HSE06 run on willemite (zinc orthosilicate) finished: formation enthalpy = -2.18 eV atom⁻¹ [lab value: formation enthalpy -1636.7 kJ/mol (298 K)]
r2SCAN run on Mg2CoSe3 in Cmc21 finished: formation enthalpy = -1.05 eV atom⁻¹
r2SCAN run on Ba2PF in Cmcm finished: formation enthalpy = -2.32 eV atom⁻¹
r2SCAN run on Sc7Pd3H5 in P63mc finished: formation enthalpy = -0.62 eV atom⁻¹
r2SCAN+rVV10 run on CuGaGeP3 in P2 finished: formation enthalpy = -0.20 eV atom⁻¹
r2SCAN+rVV10 run on Cu2TiO3(SeO3) in Pbcm finished: formation enthalpy = -1.54 eV atom⁻¹
r2SCAN run on ilmenite silver metaantimonate finished: formation enthalpy = -1.13 eV atom⁻¹
r2SCAN run on potassium chlorate(V) (KClO3) in P-6, spin-paired calculation finished: formation enthalpy = -0.80 eV atom⁻¹ [lab value: KClO3 (P21/m): formation enthalpy -93.5 kcal/mol (298 K)]
r2SCAN run on ScAlSiO5 in P-1 finished: formation enthalpy = -3.35 eV atom⁻¹
r2SCAN run on Fe4Ir in I4/mmm finished: formation enthalpy = -0.12 eV atom⁻¹
r2SCAN+rVV10 run on AgZnBSe3 in P21 finished: formation enthalpy = -0.35 eV atom⁻¹
r2SCAN+rVV10 run on Y2PtP2S in C2/m finished: formation enthalpy = -1.49 eV atom⁻¹